Computed values

DFT (r2SCAN) run on ScLiSTe in Cc (remark: doubtful) finished: hole mass (harmonic mean over directions) = 2.737 m_e
DFT (r2SCAN) run on MgPb₃S₄ in Amm2 finished: hole mass (harmonic mean over directions) = 0.277 m_e
DFT-LDA run on ordered In₀.₅Ga₀.₂₅Al₀.₂₅Sb in I-4 (remark: doubtful: the gap is so narrow that the bands may be inverted) finished: hole mass (harmonic mean over directions) = 0.049 m_e
DFT (PBEsol) run on AgCu₂Gd₃O₆ in C2/m finished: hole mass (harmonic mean over directions) = 1.425 m_e, shear modulus (Hill average) = 30.32 GPa, Young's modulus (Hill average) = 83.83 GPa, highest zone-centre vibration of the computed cell = 642.2 cm⁻¹, largest spin moment on one atom = 6.836 μB, energy of mixing from GdCuO2 and GdAgO2 in the R-3m structure = 11.03 meV/atom